## β-NaFeO2-type CdGeN2
r²SCAN+rVV10 results
maximum directional lattice thermal conductivity at 300 K from the Boltzmann transport equation with r2SCAN: 28.87 W/(m·K)

## BaMn2O4 (barium manganese oxide) (P2_1/m)
r²SCAN results
V/N: 13.9 Å³ per atom

## Cs2ScInF6 (cesium scandium indium fluoride) (Fm-3m)
r²SCAN+rVV10 results
maximum acousto-optic figure of merit M_2 for longitudinal waves: 11.80 10⁻¹⁵ s³/kg
largest Brillouin scattering figure of merit n⁷p²/ρv: 145 10⁻⁹ m² s/kg
pressure dependence of the mean index of refraction d⟨n⟩/dP: 14.05 10⁻³ per GPa
max. stress optical coefficient (SOC): 13.14 per TPa

## intermetallic RuRh2 (I4/mmm)
r²SCAN+rVV10 results
bulk modulus K: 309 GPa

## SrCu3Se3 (strontium copper selenide) (R-3)
r²SCAN+rVV10 results
crystallographic density D_x: 5.75 g/cm^3
decomposition energy (negative if stable): 60 meV atom⁻¹
cohesive energy (E_coh): 3.96 eV/atom
total DOS at the Fermi energy: 0.56 per eV per atom

## orthorhombic CaHfO3 (Pnma), temperature: 300, mass of: Ca, mass: 10.0
Boltzmann equation in r²SCAN, with Ca's mass set to 10 results
κ_l,avg (300 K, BTE, r2SCAN, mass of one element modified): 6.47 W/(m·K)
lattice thermal conductivity along the most conductive direction at 300 K (BTE, r2SCAN, atomic mass of one element changed): 7.06 W/(m·K)
r2SCAN BTE phonon thermal conductivity κ_ph in the direction of poorest heat conduction at 300 K, with one element assigned a different mass: 5.90 W/(m·K)
κ_lat anisotropy ratio (max/min) at 300 K from the r2SCAN phonon BTE with mass substitution on a single element: 1.20
direction-averaged κ_L at 300 K without isotope scattering (r2SCAN phonon BTE, modified atomic mass for one element): 6.51 W/(m·K)
mean fractional linewidth ⟨Γ/ω⟩ at T = 300 K from the phonon BTE (r2SCAN, one element assigned a different mass): 2.30 %

## BaHgO2 (barium mercury oxide) (R-3m)
r²SCAN results
crystallographic density D_x: 6.44 g/cm^3
decomposition energy (negative if stable): -171 meV atom⁻¹
cohesive energy (E_coh): 3.82 eV/atom

## La3Nb8O24 (lanthanum niobium oxide) (C2/m), (42-1) surface
r²SCAN results
vacuum work function: 4.58 eV